Calculations on Cd5HgTe6 (space group P3m1) with SOGGA11-X yield a calculated electronic band gap of 2.65 eV.

Calculations on CaNiSn (space group P4/nmm) with HISS (remark: without LO-TO splitting) yield a highest phonon wavenumber at q = 0 (without LO–TO splitting) of 203 cm^-1.

With LDA, we obtain for ScPdP (space group F-43m) an electron effective mass of 0.63 m_0.

Calculations on Sr2AgMg (space group P4/mmm) with MACE-MPA-0 (machine-learned potential) (remark: without LO-TO splitting) yield a highest phonon wavenumber at q = 0 (without LO–TO splitting) of 145 cm^-1.